| Crystal | Space group | Case | Functional | Remark | Elastic Debye temperature [K] |
|---|---|---|---|---|---|
| Sc₃Y₃C₂ | C2/m, no. 12 | ordered C2/m structure with 61% unlike-atom pairs | SevenNet-l3i5 (machine-learned potential) | - | 350.0 |
| SnCdCl₆ | P312, no. 149 | - | r2SCAN | - | 234.0 |
| Na2AgCl | Cmcm | - | PBEsol | - | 181.8 |
| InAu₅ | P2/m, no. 10 | - | PET-OMat-S (machine-learned potential) | doubtful | 108.8 |
| Ti₅CuNi₂ | Imm2, no. 44 | cell parameters taken from Ni₂CuAl₅ | PBEsol | - | 326.8 |
| CuZrMg₂ | Cmcm, no. 63 | - | SevenNet-l3i5 (machine-learned potential) | - | 267.6 |
| BiYNa₂Te₄ | P2/m, no. 10 | - | r2SCAN | - | 194.2 |
| HgSn₂Pb₃Te₆ | C2/m, no. 12 | - | PBEsol | - | 161.6 |
| Cd₃BeMg₂Te₆ | P3m1, no. 156 | - | r2SCAN | - | 180.4 |
| Ir8AgAu | P2/m | - | HSE06 | - | 352.9 |
| SnSi₆C₇ | Imm2, no. 44 | - | PET-OMat-S (machine-learned potential) | - | 934.0 |
| AuAgMo₁₆ | C2/m, no. 12 | - | PBEsol | - | 338.2 |